GaN, Co on the Ga site (CoGa), charge -1, spin 3/2, about C3v symmetry, nucleus: Ga with 4 N at 1.95 to 1.97 Å, 5.17 Å from the atom with the most spin by DD-PBE0 on HSE06 geometries => quadrupole coupling eQVzz/h of ⁶⁹Ga 5.86 MHz, net spin on the atom (in its Voronoi cell) 0.001 electrons
β-Ga<sub>2</sub>O<sub>3</sub> in C2/m, No. 12, Ge–vacancy defect pair (GeGa–VGa), charge -1, spin 1/2, on the Ga site with 4 O at a mean 1.84 Å and the Ga site with 4 O at a mean 1.84 Å, about Cs symmetry, nucleus: Ga with 6 O at 1.91 to 2.05 Å, 2.05 Å from the atom with the most spin, mean of 2 alike by DD-PBE0 on HSE06 geometries (remark: this charge is never the stable one) => quadrupole coupling eQVzz/h of ⁶⁹Ga 11.8 MHz, net spin on the atom (in its Voronoi cell) -0.005 electrons